{"formula": "Zn(iPr)2 adsorbed on bare Cu(111)", "case": "coverage 0.67 per nm², intact", "xc": "r²SCAN+rVV10", "remark": "at best metastable, as a reacted form is lower in r2SCAN+rVV10", "shortest bond length between an Zn atom of the adsorbate and an Cu atom of the surface [Å]": 2.45, "shortest bond length between an C atom of the adsorbate and an Cu atom of the surface [Å]": 2.38, "largest change in zinc-carbon bond length on adsorption [Å]": 0.158, "largest change in carbon-carbon bond length on adsorption [Å]": -0.011}